## GaAs(100)-(2×2), ending in As dimers with one H each, surface As atom (bonded to H, As and 2 Ga; 0.4 Å below the surface's top heavy atom; one of 4 alike)
HSE06 ΔSCF on r2SCAN+rVV10 geometries results
remark: its lab check passed, but had no case like this; its calibration, in a metal, may not carry over
As 3d5/2 XPS binding energy on the vacuum scale with single-line experimental calibration: 46.35 eV